DFT results

At the r²SCAN level, hexagonal CoCu15 (space group P-6m2, no. 187) (remark: doubtful) shows a magnetic moment of 0.14 μB/atom.